- free-standing α-Al2O3(01-12) slab (corundum, R-3c) with 8 cation layers, Miller indices referred to a 4.8 × 4.8 × 13.0 Å cell, 1 HF adsorbed per 24 Å² surface cell on each side: r²SCAN+rVV10 (remark: not checked against measurements) change from the bulk in the spacing between cation layers 1 and 2 (counted from the surface, mean of both faces) 0.8 %, change from the bulk in the spacing between cation layers 2 and 3 (counted from the surface, mean of both faces) 0.7 %, change from the bulk in the spacing between cation layers 3 and 4 (counted from the surface, mean of both faces) -0.3 %, change from the bulk in the spacing between cation layers 4 and 5 (counted from the surface, mean of both faces) 0.0 %
- zinc-blende InP (F-43m), Zn on In's site: r²SCAN+rVV10 with HSE06 band edges (remark: this method missed its lab check) highest stable charge 0.00 e, lowest stable charge -1 e
- AlH2(CH3)* dissociation to AlH(CH3)* + H* on the NiAl(110) surface exposing both Al and Ni: harmonic transition-state theory on r²SCAN+rVV10//rev-vdW-DF2 (remark: the same calculation in rev-vdW-DF2 missed its lab check on barriers) log10 of the backward rate constant in s⁻¹ (300 °C, per site at unit coverages) 9.5, log10 of the reaction probability per collision from the gas (300 °C) 0.0
- tetragonal WSi2 (I4/mmm), (101) top surface, current along [010], single crystal with fully diffuse surfaces: r²SCAN + a Boltzmann size-effect model (remark: not checked against measurements; its bulk resistivity comes from a calculation that missed its lab check) thin-film resistivity at 295 K (5 nm thick) 60.8 μΩ cm, thin-film resistivity at 295 K (10 nm thick) 39.3 μΩ cm, thin-film resistivity at 295 K (20 nm thick) 26.9 μΩ cm
- reaction Co(Me-amd)* + H* → Co* + HMe-amd* on Si-terminated CoSi2(111), HMe-amd: N,N'-dimethylacetamidine, Me-amd: N,N'-dimethylacetamidinate: r²SCAN+rVV10//rev-vdW-DF2 (remark: the same calculation in rev-vdW-DF2 missed its lab check; only an estimate, as no saddle converged) activation barrier from the separately adsorbed reactants 0.99 eV
- single rhodium adatom on rhodium (111) with iridium on a quarter of the top-layer lattice sites: transition-state theory on RPBE with PBEsol's prefactor (remark: not checked against measurements; the added element's arrangement is assumed) rate per path of hopping in the easiest direction (25 °C) 200000 s⁻¹, rate per path of hopping in the easiest direction (100 °C) 5.3e+06 s⁻¹, rate per path of hopping in the easiest direction (250 °C) 2.2e+08 s⁻¹, rate per path of hopping in the easiest direction (400 °C) 1.8e+09 s⁻¹
- Si(100)-(2×1), with one H on each dimer atom, etch step (*Si)Si(OH)3 + H2O(g) → *SiH + Si(OH)4(g) (H2O breaking the last Si-Si back bond; once the site has reacted with 2 H2O), 1.18 nm² cell: transition-state theory on ωB97M-V//r²SCAN+rVV10 with a CCSD(T) cluster correction (remark: r2SCAN+rVV10 missed its lab check on barriers; a higher saddle may lie on the way) log10 of the rate of crossing the barrier in s⁻¹ (from the gas at 1 Torr, per free site, 25 °C) -19.2, log10 of the rate of crossing the barrier in s⁻¹ (from the gas at 1 Torr, per free site, 250 °C) -10.2, log10 of the rate of crossing the barrier in s⁻¹ (from the gas at 1 Torr, per free site, 600 °C) -5.3, log10 of the rate constant of crossing the barrier in s⁻¹ (from the adsorbed state, 25 °C) -15.0, log10 of the rate constant of crossing the barrier in s⁻¹ (from the adsorbed state, 250 °C) -3.5, log10 of the rate constant of crossing the barrier in s⁻¹ (from the adsorbed state, 600 °C) 2.6
- orthorhombic Pca2_1 ZrO2:Sc (6.25% of cation sites) with compensating vacancies on 1.56% and additional uncompensated vacancies on 3.12% of the O sites, relaxed lattice parameters and positions (zero stress), one Zr30Sc2O61 SQS, no configurational averaging: DFT-LDA (remark: not checked against measurements) Hill bulk modulus 212 GPa, Hill shear modulus 98 GPa
- monoclinic HfO2 (P21/c, monoclinic), Mo interstitial, charge +2, spin 1, about Ci symmetry, nucleus: O with 4 Hf at 2.18 to 2.44 Å and 1 Mo at 2.37 Å, 2.37 Å from the atom with the most spin, mean of 2 alike: DD-PBE0 on HSE06 geometries (remark: the ground state is unsure) isotropic ¹⁷O hyperfine coupling a 0.78 MHz, axial ¹⁷O hyperfine coupling b (A∥ = a + 2b) 1.00 MHz, quadrupole coupling eQVzz/h of ¹⁷O -3.31 MHz, net spin on the atom (in its Voronoi cell) 0.014 electrons
- ScAl7N8 (Cm, monoclinic), La incorporated on the Al sublattice, ordered alloy, lattice site 2a, coordination shell N ×4 at avg. 1.91 Å, best-case growth for forming this defect, Δμ(La) = -0.42 eV, Δμ(Al) = -0.59 eV w.r.t. the pure elements: r²SCAN with HSE06 band edges + a polaron self-interaction correction (remark: the host itself is unstable; the chemical potentials are unsure; not converged with the cell's size; not checked against measurements) formation energy with Fermi level at valence band top (charge +1) 1.52 eV
- reactant complex of the gas-phase reaction HfCpCl3 + Si(OCH3)(OSiH3)3 → Hf(OSi(OSiH3)3)Cl3 + cyclo[CH(CH3)CHCHCHCH], singlet; second reactant: a molecular model of a methoxy group; surface modeled: silica: ωB97X-D3(BJ) Hf-C distance (bond that the reaction breaks) 2.48 Å, Hf-C Mayer bond order (bond that the reaction breaks) 1.91, C-O distance (bond that the reaction breaks) 1.44 Å, C-O Mayer bond order (bond that the reaction breaks) 0.83, Hf-O distance (bond that the reaction forms) 2.34 Å, Hf-O Mayer bond order (bond that the reaction forms) 0.27
- a-Ga-Zn-O (cation ratio Ga:Zn = 5:1), Ga atom (bonded to 4 O at 1.83 to 1.86 Å) (the higher in coupling of 2 such), undefected host, quenched structure no. 2: HSE06 on r²SCAN geometries (remark: such values missed their lab check; a learned potential made the glass) quadrupole coupling C_Q of ⁷¹Ga 27.6 MHz